First-principles data

With ωB97M-V//ωB97X-D3(BJ), we obtain for the gas-phase dissociative ionization e⁻ + dmp → (CH3)2NCH2CH2 + CH2⁺ + 2 e⁻ (parent molecule: 3-dimethylaminopropyl radical) (remark: not checked against measurements) a 0 K thermochemical limit for the reaction of 14.49 eV.

With optB88-vdW//rev-vdW-DF2, we obtain for MoBr3 on the Si-terminated (110) surface of Mo3Si (remark: the same calculation in rev-vdW-DF2 missed its lab check) an adsorption energy ΔE_ads (exothermic negative) of -4.48 eV and a formation energy E_f with respect to solid molybdenum and gaseous HBr and H2 of -3.91 eV.

With HSE06-D3//r²SCAN+rVV10, we obtain for Sn(NMe2)4 adsorbed on hydroxylated monoclinic ZrO2(-111), with 4.5 bridging OH per nm² (undissociated, 0.75 molecules/nm²) (remark: not checked against measurements; a bond of the surface opens) an adsorbate binding energy E_b (more negative = stronger binding) of -2.39 eV.

With scalar-relativistic MP2, we obtain for an isolated pair of neutral H and Se atoms (lowest electronic state found, relative to the separate atoms) (remark: not checked against measurements) a pair potential V(r) at r = 0.05 Å of 6614.8 eV, a pair potential V(r) at r = 0.07 Å of 4147.7 eV, a pair potential V(r) at r = 0.1 Å of 2435.8 eV, a pair potential V(r) at r = 0.125 Å of 1702.0 eV, a pair potential V(r) at r = 0.15 Å of 1241.5 eV and a pair potential V(r) at r = 0.2 Å of 712.2 eV.

Calculations on CH3CH* → CH3* + CH* on Si-terminated NiSi2(111) with rev-vdW-DF2 (remark: this method missed its lab check) yield an activation energy from the adsorbed reactant of 2.06 eV.

With r²SCAN, we obtain for zirconium substituting for tin in rutile tin dioxide (charge 0, atom: O with 2 Sn at 2.05 to 2.07 Å and 1 Zr at 2.09 Å, 2.1 Å from the defect) a QTAIM atomic charge of O in the ground state of -1.31 e and a Bader charge difference Δq of O (defective minus pristine crystal) of -0.02 e.

Calculations on F on O's site in cubic Y2O3 in Ia-3 (charge +1, atom: Y with 5 O at 2.19 to 2.31 Å and 1 F at 2.39 Å, 2.4 Å from the defect) with PBEsol ΔSCF on r²SCAN geometries (remark: such values missed their lab check, which had only other elements) yield an Y 3d binding energy shift with respect to the corresponding site in the pristine bulk of 0.55 eV and an Y 3d core-level binding energy shift relative to the average over Y sites in the perfect crystal of 0.53 eV.

With CCSD(T)//ωB97X-D3(BJ), we obtain for gaseous PbBr3 (name: lead tribromide) (remark: not checked against measurements) a vertical ionization potential of 9.27 eV, an IE_ad (rearranged cation structure) of 8.35 eV, a vertical electron affinity of 4.09 eV, an adiabatic electron affinity of 4.66 eV and a vertical detachment energy of the anion of 4.87 eV.

Calculations on gaseous As(NH2)2 (name: diamidoarsenic) with ωB97X-D3(BJ) yield a zero-point energy of 1.410 eV, a harmonic frequency of the softest vibrational mode of 192 cm⁻¹ and a highest harmonic vibrational frequency of 3657 cm⁻¹.

With r²SCAN+rVV10, we obtain for a substrate-free Hf0.5Zr0.5O2 film 8 cation layers thick, cut parallel to the (-101) plane of the monoclinic P21/c crystal (alternating Hf and Zr planes, 3 H2O adsorbed per 35 Å² cell on each surface) (remark: the same calculation in HSE06 missed its lab check; sensitive to the arrangement of H; the k-mesh can miss a band edge) an average bulk-referenced IP of the two surfaces of 6.34 eV.

With HSE06 (partly with r²SCAN force constants) + Boltzmann transport (3- and 4-phonon and isotope scattering), we obtain for α-gallium oxide in R-3c, rhombohedral (RTA solution of the Boltzmann transport equation at 300 K) a frequency at which the cumulative κ_L reaches 10% of its total of 1.0 THz, a frequency at which the cumulative κ_L reaches 50% of its total of 2.6 THz and a frequency at which the cumulative κ_L reaches 90% of its total of 7.2 THz.

With HSE, we obtain for interstitial Zn in diamond cubic Si in Fd-3m (charge +1, 1 unpaired electron) an onsite force constant Φ_ii of the zinc atom along any direction of 5.7 eV/Å².

Calculations on the 180° domain wall on (10-10) in wurtzite ZnS (the zigzag inversion boundary IDB*, at -4% biaxial strain across the polar axis) with r²SCAN+rVV10 yield a ⟨d(Zn)⟩ in the domain interior of 2.287 Å, an avg. Zn bond length, DW region of 2.278 Å and a mean Zn bond length at the transition state for domain-wall motion of 2.258 Å.

Calculations on gaseous SnMe3(OPh) (name: trimethyl(phenoxo)tin) with ωB97M-V without VV10//ωB97X-D3(BJ) (remark: not checked against measurements) yield an average static electronic dipole polarizability of 22.5 Å^3.

Calculations on the gas-phase reaction Sn(tBu)(NMe2)3 + NH3 → Sn(tBu)(NH2)(NMe2)2 + HNMe2 with transition-state theory on r²SCAN-D4//PBE0-D3(BJ) (remark: not checked against measurements; the barrier from the reactants' complex may be much higher) yield a log10 of the pseudo-first-order rate constant in s⁻¹ at 100 Pa of co-reactant and 200 °C of -1.5, a log10 of the pseudo-first-order rate constant in s⁻¹ at 100 Pa of co-reactant and 300 °C of -0.8 and a log10 of the pseudo-first-order rate constant in s⁻¹ at 100 Pa of co-reactant and 400 °C of -0.3.

Calculations on silicon substituting for aluminum in theta-alumina (minimum-energy configuration at every charge state) with HSE (remark: not checked against measurements) yield an ε(+/−) − E_v of 6.20 eV, a d(E_T − E_V)/dp, +1/-1 level of 18 meV/GPa and a shift per unit pressure of the (+1/-1) trap depth measured from the conduction band edge, E_C − E_T of 28 meV/GPa.

Calculations on Al(C2H5)2(EtCp) adsorbed on Al/Ni-terminated NiAl(110) with detailed balance with unit sticking on r²SCAN+rVV10//rev-vdW-DF2 (remark: the same calculation in rev-vdW-DF2 missed its lab check on binding energies; a bond is so stretched that an adsorbate may be little more than its pieces; some starts fell apart, so it may be short-lived) yield a log10 of the desorption rate constant in s⁻¹ at 200 °C of 1.3, a log10 of the desorption rate constant in s⁻¹ at 300 °C of 4.4 and a log10 of the desorption rate constant in s⁻¹ at 400 °C of 6.6.

Calculations on the Cu(111)–Al(111) junction of two fcc metals (stacking from bottom to top, 9:7 coincidence cell, strain ≤ 0.7%, close-packed rows rotated by 19° from one crystal to the next) with RPBE (remark: the same calculation in r2SCAN missed its lab check; an idealized interface) yield a W_a for Al over Cu of 1.96 J m-2.

With PBE0-D3(BJ)/SMD//B3LYP-D4, we obtain for the solution-phase reaction SiH(OH)(CH3)(SiH3) + H2O → Si(OH)2(CH3)(SiH3) + H2 (solvent: water) (solutes in molecular (undissociated) form, 1 M in pure water, implicit solvation only) (remark: checked against only a few measurements) a G(products) − G(reactants) at 25 °C of -76.2 kJ/mol.

With r²SCAN+rVV10, we obtain for tetrakis(dimethylamido)hafnium adsorbed on a full inhibitor layer of p-toluidine (bound by toluidine → C7H8N* + ½ H2; 2.0 per nm²), less one molecule per cell, on bare (110) face of tungsten (1.48 nm² of surface per supercell) (remark: not checked against measurements) an adsorption energy for molecular (undissociated) adsorption, negative if favorable of -1.16 eV.

Calculations on a Zn atom (bonded to 4 O; 2.45 Å from the defect) at interstitial H (charge -1; as a hydroxyl; nearest metals Zn at 2.3 Å, Zn at 2.5 Å, In at 2.8 Å, In at 2.8 Å and Zn at 2.9 Å) in amorphous In-Ga-Zn-O (In:Ga:Zn = 3:1:2) with r²SCAN (remark: not checked against measurements; a learned potential made the glass; it may ionize in a larger cell; metals trap two of the electrons, and in HSE06 such forms are almost never as stable as charge +1; without the cell's charged background, about 0.2 eV higher per unit of positive charge; with the core hole its sign may differ) yield a Zn 1s binding energy shift in the initial-state approximation, relative to the Zn mean in the pristine film of 0.11 eV and an initial-state Zn 1s core-level shift (CLS) from the same atom's binding energy in the pristine structure of -0.31 eV.

With PBE0-D3(BJ)//ωB97X-D3(BJ), we obtain for the gas-phase dissociation GaCpCl2 → GaCl2 + Cp (remark: not checked against measurements) a bond dissociation energy at 0 K of 2.58 eV.

Calculations on Ta on Hf's site in 1T-HfS2 in P-3m1 with DD-RSH-CAM (remark: spin-orbit coupling matters here, and is left out; less sure for a partly filled d or f shell; a charge may not be stable; this method missed its lab check) yield an ε(+/0) − E_v of 1.59 eV, an E_c − ε(+/0) of 0.46 eV, an ε(0/−) − E_v of 1.81 eV and an E_c − ε(0/−) of 0.24 eV.

With r²SCAN, we obtain for an O atom (bonded to 3 In and 1 Ga; 2.87 Å from the defect) at interstitial H (charge -1; as a hydroxyl; nearest metals Ga at 2.4 Å, Ga at 2.5 Å, Ga at 2.5 Å, Ga at 2.8 Å and In at 2.9 Å) in amorphous In-Ga oxide (In:Ga = 1:1) (remark: not checked against measurements; a learned potential made the glass; it may ionize in a larger cell; metals trap two of the electrons, and in HSE06 such forms are almost never as stable as charge +1; includes a lasting rearrangement of the glass; without the cell's charged background, about 0.2 eV higher per unit of positive charge; with the core hole its sign may differ) an O 1s binding energy shift in the initial-state approximation, relative to the O mean in the pristine film of 0.18 eV and an initial-state O 1s core-level shift (CLS) from the same atom's binding energy in the pristine structure of -0.21 eV.

With DD-PBE0, we obtain for interstitial chlorine in amorphous InGaZnO4 (site where it sits as a chloride ion in charge state -1, Cl bonded to Zn at 2.35 Å and In at 2.49 Å, E_F at the CBM, relative to ½Cl2) (remark: a learned potential made the glass; not checked against measurements; one site in one model) an E^f (q = -1) of -1.47 eV.

Calculations on an antiparallel bilayer of SnS2 on GaS in AbbA BaC stacking (sites lettered from the bottom, anions in capitals, strained to a common lattice) with optB86b-vdW (remark: not checked against measurements; sensitive to the choice of valence shells) yield a vertical distance between the nearest atomic planes of adjacent layers of 3.078 Å.

With rev-vdW-DF2//r²SCAN+rVV10, we obtain for ZnEt2 adsorbed on bare GaN(10-10) (coverage 0.55 per nm², reacted: split into ZnC2H5 (on N) and C2H5 (on Ga), 1 Zn-C bond opened) (remark: not checked against measurements; other products may be lower) an energy change on reactive adsorption of the gas-phase molecule (negative if exothermic) of -2.46 eV.

With a collision-limit estimate on CCSD(T)//PBE0-D3(BJ), we obtain for the gas-phase reaction AlH2(SH) → AlH2 + SH (remark: not checked against measurements) a maximum possible log10 k∞ at 200 °C, k∞ in s⁻¹ of -27.0, a maximum possible log10 k∞ at 300 °C, k∞ in s⁻¹ of -19.3 and a maximum possible log10 k∞ at 400 °C, k∞ in s⁻¹ of -13.9.

Calculations on an O atom (bonded to 1 Ga and 3 Zn; 3.27 Å from the defect) at interstitial H (charge +1; as a hydroxyl; nearest metals Zn at 2.5 Å, Zn at 2.5 Å, Zn at 2.5 Å, Zn at 2.9 Å and Ga at 2.9 Å) in amorphous GaZnO_x (Ga/Zn = 1/2) with HSE06 on r²SCAN geometries (remark: such values missed their lab check; a learned potential made the glass) yield a NQCC C_Q for ¹⁷O of -2.46 MHz.

With rev-vdW-DF2, we obtain for solid Ga(C5H6ClO2)3 (C5H6ClO2 has SMILES CC(=O)C(Cl)=C(C)[O-]) (hypothetical C2/c molecular crystal with 2 formula units in the primitive cell, packing taken from the Al analog) a mass density of 1.698 g/cm^3 and a unit-cell length along the unique axis of 9.858 Å.

Calculations on the gas-phase dissociative ionization e⁻ + MeCpH → C6H7⁺ (SMILES [CH2]C1=CC=CC1) + H + 2 e⁻ (parent molecule: 1-methylcyclopentadiene) with PBE0-D3(BJ)//ωB97X-D3(BJ) yield a 0 K thermochemical limit for the reaction of 10.27 eV.

With r²SCAN+rVV10, we obtain for the HBr/β-Mo2N(001) adsorption system, bare surface (undissociated, 0.69 molecules/nm²) (remark: the surface is metastable, as it has a lower form; at best metastable, as a reacted form is lower in r2SCAN+rVV10) an adsorption-induced deformation energy of the surface of 0.07 eV, an E_def(adsorbate) of 0.01 eV, an adsorbate-surface interaction energy E_int at the adsorbed geometry of -0.65 eV, a nonlocal vdW term of the adsorption energy of -0.20 eV, a ΔE_ZPE on adsorption of 0.03 eV and a largest harmonic wavenumber of the adsorbed species of 2331 cm⁻¹.